DFT results

Task: estimate the r2SCAN+SOC result for NbCu2 (I4/mmm).
Answer: E$_{form}$ 0.1 eV per atom

Task: estimate the WC result for the rhodium platinum boride RhPt$_2$B (Pmmn) (remark: doubtful: it includes the strain energy of another functional's geometry).
Answer: E$_{form}$ -0.2 eV per atom